DFT results

Within DFT-r2SCAN, La$_{2}$SeSHF (space group P$\bar{6}$m2) (2 + 2 superlattice) is found to have a mean electronic relative permittivity of 6.192, a long-wavelength refractive index (mean over directions) of 2.489 and a birefringence (extraordinary less ordinary index) of -0.006.
Within DFT-HSE06, PtSrGe$_{3}$ (space group I4mm) (+3.6% uniaxial strain along [001]) is found to have a lowest optical phonon at the zone centre (negative if imaginary) of 92.78 cm⁻¹.
BeInAlTeSe3 (space group P1) (at 6 GPa) was studied in PBE0, where its calculated smallest direct gap equals 3.062 eV.
Within HISS, W$_{4}$Zn$_{3}$CdO$_{16}$ (space group P2) (+1% biaxial strain in the (100) plane) is found to have a calculated smallest direct gap of 5.261 eV.